Computed values

According to DFT (PBEsol), Na9Sb2P (Immm, No. 71) has an average distance from Sb to its 8 nearest neighbors of 3.258 angstrom.